{"compound": "Si substituting for Ni at the Σ5 (210)[001] symmetric tilt grain boundary in CsCl-type NiAl", "system": "1.36 solute atoms per nm²", "method": "RPBE", "remark": "not checked against measurements", "segregation energy from the same sort of site in bulk NiAl (negative if bound) (most stable site) [eV]": -1.18}